TaNbAl6 in P4/mmm / r²SCAN / average QTAIM charge of Ta: -1.22 e / average QTAIM charge of Nb: -0.61 e / average QTAIM charge of Al: 0.31 e
Sc3PTe in P21/m, monoclinic / r²SCAN / G-modulus: 45.0 GPa / Young's modulus: 114 GPa / Poisson's coefficient ν: 0.26 / density ρ: 4.47 g cm⁻³ / incompressibility K: 79.5 GPa / universal anisotropy index A^U: 0.29
Ga2Si2O7 in C2/m, monoclinic / r²SCAN / electron DOS effective mass: 0.40 m_e / Nc at room temperature: 6.4e+18 cm^-3 / energy offset of the second conduction band from the first: 2.92 eV / hole effective mass: 3.5 m_e / hole density-of-states effective mass: 5.8 m_e / valence-band effective DOS at room temperature: 3.5e+20 cm^-3
RaLaZnRuO6 in Cm, monoclinic / r²SCAN / distance between the nearest ruthenium and oxygen atoms: 1.93 Å / distance between the nearest zinc and oxygen atoms: 2.10 Å / distance between the nearest lanthanum and oxygen atoms: 2.47 Å / distance between the nearest radium and oxygen atoms: 2.66 Å
Rb3TlIn2O6 in C2/m, monoclinic / r²SCAN / hole effective mass at 18° from [10−1]: 2.4 m_e / hole effective mass along the b axis: 5.6 m_e / hole effective mass at 10° from [101]: 6.8 m_e
FrKPo4 in P4/mmm, tetragonal / r²SCAN+rVV10 / color coordinate L*: 87 / CIE 1976 a* coordinate: 0.00 / CIELAB b*: 0.00 / C*ab: 0.00
CaPd4Au8 in I4/mmm, tetragonal / r²SCAN / average interband ε₂ between 800 and 2500 nm: 38
BaSrCl4 in R-3m, rhombohedral / r²SCAN+rVV10 / effective hole mass parallel to the ab plane: 1.4 m_e / mh* (∥ c): 1.5 m_e
tetragonal magnesium cobalt hydride / HSE / calculated E_gap: 1.32 eV; vs lab value: band gap 2.0 eV (empty Mg p-states to valence band edge, X-ray absorption and emission)
CaGaBi2 in P4/mmm / r²SCAN+rVV10 / Ga quadrupolar coupling magnitude: 9.92 MHz / position of the highest-frequency peak in the gallium NQR spectrum: 4.96 MHz / Vzz at the Bi nucleus: 53.8 ×10²¹ V/m² / Bi-site field-gradient asymmetry parameter: 0.71 / Bi quadrupolar coupling magnitude: 549 MHz / position of the highest-frequency peak in the bismuth NQR spectrum: 87.7 MHz
Na2SnH2F8 in C2/m, monoclinic / HSE / calculated E_gap: 7.80 eV
C12H18Mn3N4O18 in P-1 / r²SCAN+U+rVV10 / bulk modulus B0: 36 GPa
Y3InGa3 in C2/m, monoclinic / r²SCAN / volume per atom: 23.4 Å^3/atom
Cu3TaNbO8 in P1, triclinic / r²SCAN+U / Vzz at the Ta nucleus: 17.9 ×10²¹ V/m² / Ta-site field-gradient asymmetry parameter: 0.40 / Ta quadrupolar coupling magnitude: 1369 MHz / position of the highest-frequency peak in the tantalum NQR spectrum: 288 MHz / Vzz at the Nb nucleus: 7.52 ×10²¹ V/m² / Nb-site field-gradient asymmetry parameter: 0.56
Rb3Na2CuP2 in P63/mmc, hexagonal / r²SCAN+rVV10 / electron DOS effective mass: 0.28 m_e / Nc at room temperature: 3.7e+18 cm^-3 / energy offset of the second conduction band from the first: 0.54 eV / hole effective mass: 2.4 m_e / hole density-of-states effective mass: 4.2 m_e / valence-band effective DOS at room temperature: 2.2e+20 cm^-3
CaPtZnAl2 in I4mm, tetragonal / r²SCAN / volume per atom: 19.1 Å^3/atom
Rb2LiCaBr5 in Cmc21, orthorhombic / r²SCAN+rVV10 shifted to the HSE06 gap / refractive index in the long-wavelength limit: 1.70 / ε∞: 2.88 / real refractive index (589 nm): 1.72 / long-wavelength Δn: 0.015 / birefringence value (Δn) at λ = 589 nm: 0.016 / Abbe coefficient: 38
La5ZnTe4 in I4/m, tetragonal / r²SCAN+rVV10 / C11: 121 GPa / C12: 34.4 GPa / C13: 13.5 GPa / C33: 148 GPa / C44: 15.5 GPa / C66: 31.3 GPa
BaTb2Te4 in Pnma / HSE (remark: 4f levels left out) / calculated E_gap: 1.34 eV
Ag5F7 in P-1, triclinic / HSE / calculated Eg (direct): 0.80 eV
Pd2CuSi4 in R-3m, rhombohedral / r²SCAN / volume-normalized absorption cross section of a small nanosphere in water (400–700 nm): 17 μm²/μm³ / volume-normalized absorption cross section of a small nanosphere in water (700–1350 nm): 5.0 μm²/μm³
LiMn2(PO4)2·2H2O in P1, triclinic / r²SCAN+U shifted to the HSE06 gap / refractive index for 589 nm light polarised at an angle of 46° to the b-axis: 1.62 / n(589 nm) at 42° from the a axis: 1.79 / principal index of refraction at λ = 589 nm with vibration direction 39° from c: 1.81
Fr3Ca2I2Cl5 in I4/mmm, tetragonal / r²SCAN+rVV10 / average QTAIM charge of Fr: 0.85 e / average QTAIM charge of Ca: 1.58 e / average QTAIM charge of I: -0.79 e / average QTAIM charge of Cl: -0.83 e
LiTlNbF6 in P-31c / r²SCAN / ΔHf: -2.97 eV/atom
NaLaNb2O7 in I-4m2, tetragonal / r²SCAN shifted to the HSE06 gap / ordinary-ray index of refraction at a wavelength of 589 nm: 2.05 / refractive index along the c axis at 589 nm: 2.08
C5H9NO6P2S in P-1, triclinic / r²SCAN+rVV10 / hole effective mass at 2° from the a axis: 2.9 m_e / hole effective mass at 7° from the normal to the ab plane: 23 m_e
CaRh4Si3 in P4/mmm / r²SCAN / C11: 249 GPa / C12: 139 GPa / C13: 93.3 GPa / C33: 228 GPa / C44: 56.4 GPa / C66: 133 GPa
ScMg14Zr in P4/mmm, tetragonal / r²SCAN / Drude plasma frequency: 3.63 eV / rms band velocity at the Fermi level: 4.54 ×10⁵ m/s / λ × ρ0: 18.9 ×10⁻¹⁶ Ω m² / ħω_p,min: 3.21 eV / ωp,max: 3.82 eV / best-axis ρλ: 17.8 ×10⁻¹⁶ Ω m²
Zr2Ni2Ga in Immm, orthorhombic / r²SCAN / Ga 4p electron count per atom (filled states): 2.7 / gallium 4p band centre (filled states only, Fermi level at zero): -2.93 eV
Pa2ZnSi3 in P-6m2, hexagonal / r²SCAN / closest Si–Si contact distance: 2.34 Å / distance between the nearest zinc and silicon atoms: 2.34 Å / distance between the nearest protactinium and silicon atoms: 3.00 Å
PuOF2 in C2/c, monoclinic / r²SCAN+U / Bader volume averaged over Pu sites: 16.2 Å³ / Bader volume averaged over O sites: 15.2 Å³ / Bader volume averaged over F sites: 16.6 Å³
HfTiNbZn in P4mm, tetragonal / r²SCAN / calculated Eg^SOC: 0.00 eV